Simulation summary

1. Li3LaAs2 in Pbcn: r2SCAN heat of formation -1.13 eV atom⁻¹
2. rhombohedral La3InO6 in R3: r2SCAN heat of formation -3.16 eV atom⁻¹
3. Mn2Ti3N5 in P4/mmm: r2SCAN heat of formation -1.40 eV atom⁻¹
4. wurtzite CdTe: HSEsol heat of formation -0.54 eV atom⁻¹; vs experiment: CdTe (β, F-43m): formation enthalpy -100 kJ/mol, or -0.52 eV/atom
5. orthorhombic V4InSn7 in Amm2: r2SCAN heat of formation -0.09 eV atom⁻¹
6. monoclinic Mg3Sc2N4 in Cm, non-spin-polarized: r2SCAN heat of formation -1.24 eV atom⁻¹
7. monoclinic BaMnFeS4 in C2/m: r2SCAN heat of formation -0.97 eV atom⁻¹
8. rhombohedral Mn2FeRuO6 in R-3: r²SCAN+U heat of formation -1.72 eV atom⁻¹
9. Ba2AgTaO5 in P21/m: r2SCAN heat of formation -2.69 eV atom⁻¹
10. orthorhombic Ca2NiAg in Pmma: r2SCAN heat of formation -0.16 eV atom⁻¹
11. triclinic Ir3BSb in P-1: r²SCAN+rVV10 heat of formation -0.08 eV atom⁻¹
12. monoclinic Pd2Au2MoTe5 in C2/m: r²SCAN+rVV10 heat of formation -0.07 eV atom⁻¹
13. Na2Mg3Pb2 in P-42c: r2SCAN heat of formation -0.21 eV atom⁻¹
14. rhombohedral NiHf2GeTe5 in R3m: r²SCAN+rVV10 heat of formation -0.70 eV atom⁻¹
15. triclinic ZrC2O5 in P-1: r²SCAN+rVV10 heat of formation -2.12 eV atom⁻¹
16. tetragonal NaLaCu2O4 in I4/mmm: r²SCAN+U heat of formation -1.88 eV atom⁻¹
17. triclinic Ba2Si(BF4)2F6 in P1: r2SCAN heat of formation -3.63 eV atom⁻¹
18. monoclinic Au2TaF3 in C2/c, non-spin-polarized: r2SCAN heat of formation -2.04 eV atom⁻¹
19. hexagonal Th2OsAl3 in P63/mmc: r2SCAN heat of formation -0.51 eV atom⁻¹
20. orthorhombic WFe4 in Fmmm: r2SCAN heat of formation 0.10 eV atom⁻¹
21. tetragonal Pt3Te in I4/mmm, non-spin-polarized: r²SCAN+rVV10 heat of formation -0.11 eV atom⁻¹
22. orthorhombic Ti4N in Cmce: r2SCAN heat of formation -0.86 eV atom⁻¹
23. trigonal MgInN in P-3m1: r2SCAN heat of formation -0.40 eV atom⁻¹
24. triclinic CrNbRuSe6 in P1: r²SCAN+rVV10 heat of formation -0.70 eV atom⁻¹